| formula | space group | system | method | density of states within about 0.4 eV of the Fermi level [states/eV per atom] |
|---|---|---|---|---|
| monoclinic Hf₃TaS₄Se₄ | Cm, no. 8 | neutral Se monovacancy (site 4 of 4), supercell of 24 atoms | SCAN+rVV10 | 0.421 |
| Ti5Ir6Zn | C2/m | neutral Zn-on-Ir antisite (next to 4 Ir, 6 Ti and 2 Zn), 24-atom cell | rev-vdW-DF2 | 0.717 |
| monoclinic GeSbTe₃ | C2/m, no. 12 | - | DFT (LDA) | 0.382 |
| monoclinic Ba₂SnSb₂ | C2/m, no. 12 | - | DFT-PBEsol | 0.437 |